Simulation summary

layered perovskite Sr2RuO4 (space group I4/mmm), +2.25% shear strain between [100] and [001]; PBE; mean distance to the nearest neighbour 2.132 Å; shortest distance from Ru to its first shell of neighbours 1.942 Å; longest distance from Ru to its first shell of neighbours 2.096 Å
HfTi3AlN3 (space group P-3m1), +1% uniaxial strain along [0001], other dimensions held; LDA; mean distance to the nearest neighbour 2.187 Å; shortest distance from N to its first shell of neighbours 2.054 Å; longest distance from N to its first shell of neighbours 2.178 Å
Bi2GaSbTe6, ultrathin sheet, fixed Bi2InSbTe6 cell; PBE; mean distance to the nearest neighbour 2.873 Å; height between the outermost atoms 7.851 Å; mean distance from the Ga site to its 6 nearest neighbours 3.183 Å
aluminum antimonide (AlSb), +1.6% strain along the [110] axis, no transverse cell relaxation; PBE; mean distance to the nearest neighbour 2.701 Å; shortest distance from Sb to its first shell of neighbours 2.701 Å; longest distance from Sb to its first shell of neighbours 2.714 Å